First-principles data

compound & symmetry & method & ⟨d⟩ from the Zr site to its 6 NNs [Å] \\
\hline
ZrSSe & C2 & r2SCAN meta-GGA & 2.636 \\
ordered Hf$_{0.5}$Zr$_{0.5}$O$_2$ & C2/m & GGA-PBE & 2.111 \\
NbZr$_2$Te$_6$ & C2/m & GGA-PBEsol & 2.866 \\
ZrPtSe4 & C2/m & r²SCAN+rVV10 & 2.685 \\